cubic ZrN
functional: DFT (PBEsol)
net moment: 0.0 μB/atom

Fe5Co2 (R-3m, No. 166)
functional: DFT (r2SCAN)
net moment: 2.5 μB/atom

Cs2NiAs2 (Cmcm, No. 63)
functional: r2SCAN+rVV10
net moment: 0.0 μB/atom

CsBe4(BO3)3 (Pnma)
functional: DFT (r2SCAN)
net moment: 0.0 μB/atom

Fe3Ga2Si2 (I4/mmm, No. 139)
functional: DFT (r2SCAN)
net moment: 0.0 μB/atom

chalcostibite CuSbS2 (Pnma, No. 62)
functional: r2SCAN+D4
net moment: 0.0 μB/atom

TaS3 (C2/m)
functional: r2SCAN+rVV10
net moment: 0.0 μB/atom

ZrSnSe4 (P2/m, No. 10)
functional: HSEsol
net moment: 0.0 μB/atom

Ga2GeSe (I-42d, No. 122)
functional: DFT (r2SCAN)
net moment: 0.0 μB/atom

Sr7Mg16PtP16 (Cm, No. 8)
functional: DFT (PBEsol)
net moment: 0.0 μB/atom

MgSeO4 (Cmcm)
functional: DFT (r2SCAN)
net moment: 0.0 μB/atom

Ti2Rh5Ga (Pbam, No. 55)
functional: DFT (r2SCAN)
net moment: 0.0 μB/atom

NiRu63 (Fmm2, No. 42)
functional: DFT (r2SCAN)
net moment: 0.0 μB/atom

Hf3Fe2Si3 (Cmcm, No. 63)
functional: DFT-LDA
net moment: 0.0 μB/atom

LuAlO3 perovskite
functional: hybrid DFT (HSE06)
net moment: 0.0 μB/atom

Zr3NbO (Pm-3m, No. 221)
functional: r2SCAN+rVV10
net moment: 0.0 μB/atom

Mg8Cd16Zn7CrSe32 (C2, No. 5)
functional: r2SCAN+rVV10
remark: the magnetic order is undecided
net moment: 0.1 μB/atom

Hf2MoIn (Fm-3m)
functional: DFT (r2SCAN)
net moment: 0.0 μB/atom

Bi5S8 (F-43m, No. 216)
functional: r2SCAN+rVV10
remark: the magnetic order is undecided
net moment: 0.1 μB/atom

Cu2ZrSn (P6_3/mmc, No. 194)
functional: BEEF-vdW
net moment: 0.0 μB/atom

PtS (P4_2/m, No. 84)
functional: hybrid DFT (HSE06)
net moment: 0.0 μB/atom

Ag8Hg4NiGe3O16 (P1, No. 1)
functional: DFT (r2SCAN)
net moment: 0.0 μB/atom

Gd2Pt2Cd (P4/mbm, No. 127)
functional: DFT (r2SCAN)
remark: the magnetic order is undecided
net moment: 0.0 μB/atom

Sr3In3Al (C2/m, No. 12)
functional: r2SCAN+rVV10
net moment: 0.0 μB/atom